crystal & space group & functional & volume [Å³/atom] \\
\hline
LaY6Pd3 & Cmc21 & r2SCAN meta-GGA & 27.7 \\